DFT results

Formula; Symmetry; Case; Functional; Remark; Result
zinc-blende GaAs; F-43m; Ga on As's site next to Ga on As's site, charge 0, spin 1, about Cs symmetry, nucleus: Ga with 4 Ga at 2.40 to 2.57 Å, part of the defect and with the most spin, mean of 2 alike; PBEsol on HSE06 geometries; "the ground state is unsure; not a gapped ground state in this method"; local spin population from Voronoi analysis 0.197 electrons
tetragonal N3Nb4; I4/mmm, tetragonal; Sn diffusion by exchange with a vacancy, on the Nb sublattice, in a pair with one Nb vacancy; r2SCAN meta-GGA; "not checked against measurements; activation energies built on it missed their lab check"; "migration energy in the (001) plane 3.59 eV; upper bound on the 3D migration barrier 4.25 eV; highest saddle-point energy for solute jumps, relative to the most stable solute–vacancy pair 1.65 eV"
intermediate in the gas-phase exchange of ligands between ZrHCl3 and BH3 to give ZrH2Cl2 and BH2Cl; -; S = 0, new bonds formed and old bonds not yet broken; ωB97X-D3(BJ); -; "Zr–Cl separation for the bond that undergoes scission in the reaction 2.53 Å; MBO(Zr–Cl) for the bond broken during the reaction 0.56; B–H separation for the bond that undergoes scission in the reaction 1.24 Å; MBO(B–H) for the bond broken during the reaction 0.76; d(Zr–H) for the bond formed by the reaction 2.17 Å; Mayer bond order of the new Zr–H bond made by the reaction 0.20"
the gas-phase ligand exchange B(CH2CH3)2(CH3) + Zn(C2H5)2 → B(CH2CH3)3 + Zn(C2H5)(CH3); -; -; r²SCAN-D4//ωB97X-D3(BJ); not checked against measurements; TS enthalpy at 298 K relative to separated reactants (singlet pathway, step 1 of 2) 8.7 kJ/mol
amorphous 1:3:6 indium-gallium-zinc oxide; -; "H atom (of a hydroxyl; nearest O at 0.993 and 1.77 Å; its O has Zn at 1.97 Å (which has 4 O), Zn at 2.07 Å (4 O), In at 2.34 Å (6 O)) at interstitial H (charge +1; as a hydroxyl; nearest metals Zn at 2.3 Å, Zn at 2.4 Å, Zn at 2.5 Å, Zn at 2.6 Å and In at 2.8 Å)"; LAK on r²SCAN geometries; "such values missed their lab check, which had only other elements; a learned potential made the glass; includes a lasting rearrangement of the glass"; "nuclear quadrupole coupling constant C_Q of ²H 0.209 MHz; ηQ 0.03"
amorphous 1:3:2 indium-gallium-zinc oxide; -; "Ga atom (bonded to 4 O; 3.88 Å from the defect) at interstitial H (charge +1; as a hydroxyl; nearest metals Ga at 2.3 Å, Ga at 2.4 Å, Zn at 2.5 Å, Zn at 2.9 Å and Ga at 3.1 Å)"; r2SCAN meta-GGA; "such values missed their lab check; a learned potential made the glass; includes a lasting rearrangement of the glass"; "⁷¹Ga NMR quadrupolar coupling parameter C_Q 13.2 MHz; ηQ 0.46"
an adatom of Cr on free-standing monolayer 1T-HfS2; -; -; r²SCAN+rVV10; such values missed their lab check; "(0/1-) acceptor level above the valence band 1.71 eV; (0/1-) acceptor level below the conduction band -0.08 eV; charge-state transition energy E(0/-1) on the absolute vacuum scale -5.00 eV"
the aqueous equilibrium [Zr(C5H7O2)(OH)(H2O)4]²⁺ + C5H8O2 ⇌ [Zr(C5H7O2)2(H2O)4]²⁺ + H2O; -; ligand, in any protonation state: acetylacetonate; ωB97M-V/C-PCM//B3LYP-D4 with no outer waters; not checked against measurements, and ωB97M-V/SMD's mean absolute error on binding constants is 9.3 log units; common logarithm of the reaction equilibrium constant at 25 °C 7.0
CH3 adsorbed on Al-terminated RuAl(100) precovered with 1.9 chd per nm²; -; 1.61 nm² cell, chd: 1,3-cyclohexadiene; optB88-vdW//rev-vdW-DF2; the same calculation in rev-vdW-DF2 missed its lab check on clean surfaces; binding energy to the surface (negative if bound) -2.43 eV
gas-phase ligand exchange CoCp2 + Al(CH3)3 → Co(CH3)Cp + Al(CH3)2Cp; -; -; transition-state theory with Eckart tunneling on r²SCAN-D4//ωB97X-D3(BJ); "not checked against measurements; in ωB97M-V at 300 °C it's limited by the products' separation, so only an upper bound; needs a change of spin, so may be far slower; another path, which needs no crossing of spins, may set the rate"; "decadic logarithm of the limiting high-pressure rate constant k∞ in cm³ molecule⁻¹ s⁻¹ at 100 °C on the quartet potential energy surface -27.4; decadic logarithm of the limiting high-pressure rate constant k∞ in cm³ molecule⁻¹ s⁻¹ at 200 °C on the quartet potential energy surface -23.2; decadic logarithm of the limiting high-pressure rate constant k∞ in cm³ molecule⁻¹ s⁻¹ at 300 °C on the quartet potential energy surface -20.5; decadic logarithm of the limiting high-pressure rate constant k∞ in cm³ molecule⁻¹ s⁻¹ at 400 °C on the quartet potential energy surface -19.0"
the aqueous cleavage of the Si-O bond of Si(CH=CH2)(CH3)2-OSiH3 (a cluster model of a silylated oxide or low-k film) by OH⁻; -; 3 further explicit waters, etchant at 1 mol/L, associative path; PBE0-D3(BJ)/SMD//B3LYP-D4; this method missed its lab check; "overall free-energy barrier ΔG‡ (25 °C, largest climb from the reactants or any earlier minimum) 69.4 kJ/mol; log10 of the Eyring rate constant per bond (s⁻¹) at 25 °C and 1 M etchant 0.6"
Al4Sb3As; P-43m; Ba on Al's site, an ordered alloy; DD-RSH-CAM; -; "nearest-neighbour Ba–As distance, charge state +1 2.97 Å; displacement of Ba from the lattice site in charge state +1 1.05 Å; nearest-neighbour Ba–As distance, charge state 0 2.97 Å; displacement of Ba from the lattice site in charge state 0 0.95 Å; nearest-neighbour Ba–As distance, charge state -1 3.04 Å; displacement of Ba from the lattice site in charge state -1 0.88 Å"